MS-PBEl gives TiPdGe (space group P-62m) an average DOS within approximately ±0.2 eV of the Fermi level of 0.527 states/eV per atom.
r2SCAN+D4 gives triclinic CuC₂NH₂Br (space group P1̄) (remark: doubtful: it includes the strain energy of another functional's geometry) a formation energy from the elements of -0.2 eV/atom.